First-principles data

Task: estimate the HSE06 result for N vacancy in Sc2(CN2)3 (R-3c).
Answer: charge-state transition level (+/0) referenced to the VBM 3.78 eV, charge-state transition level (+/0) under the CBM 0.89 eV, charge-state transition level (0/2−) referenced to the VBM 4.09 eV and charge-state transition level (0/2−) under the CBM 0.58 eV

Q: What does DD-RSH-CAM give for a tin-for-indium substitution in CdIn4As4Se (No. 160) (position 3a, x/a = 0, y/b = 0, z/c = 0.4)?
A: The charge-state transition level (+/0) referenced to the VBM is 0.53 eV and the charge-state transition level (+/0) under the CBM is 0.00 eV.

Q: What does r2SCAN with HSE06 band edges give for a magnesium-for-copper substitution in YCuTeS (No. 14)?
A: The charge-state transition level (+/0) referenced to the VBM is 1.12 eV and the charge-state transition level (+/0) under the CBM is 0.01 eV.

Task: estimate the PBE0 result for Zn on Al's site next to a vacancy of Al in alpha-Al2O3 (R-3c) (remark: Zn_Al–v_Al can rearrange into a lower defect).
Answer: charge-state transition level (−/2−) referenced to the VBM 2.20 eV and charge-state transition level (2−/3−) referenced to the VBM 2.36 eV

Q: What does HSE06 give for the hydrogen-sulfur pair (H(i)–S(O)) in alpha-quartz silica (No. 154)?
A: The charge-state transition level (+/−) referenced to the VBM is 5.03 eV and the charge-state transition level (+/−) under the CBM is 2.76 eV.

Task: estimate the HSE06 result for a tellurium-site vacancy in La2Ag2O2TeSe (No. 99).
Answer: charge-state transition level (2+/+) referenced to the VBM 0.62 eV, charge-state transition level (2+/+) under the CBM 1.42 eV, charge-state transition level (+/0) referenced to the VBM 0.63 eV and charge-state transition level (+/0) under the CBM 1.41 eV

Q: What does r2SCAN with HSE06 band edges give for Al on Ge's site in rutile GeO2 (P42/mnm) (remark: further charges may be stable)?
A: The charge-state transition level (0/−) referenced to the VBM is 0.69 eV and the charge-state transition level (0/−) under the CBM is 3.05 eV.

Task: estimate the r2SCAN with HSE06 band edges result for an indium-for-germanium substitution in Al6Ge5 (No. 167) (Wyckoff position 12c at (0, 0, 0.14)).
Answer: charge-state transition level (0/−) referenced to the VBM 0.00 eV and charge-state transition level (0/−) under the CBM 0.82 eV